Calculated properties

compound	symmetry	theory	formation energy [eV/atom]
Mg2Pd4Ga3 intermetallic	C2/m, #12	r2SCAN meta-GGA	-0.65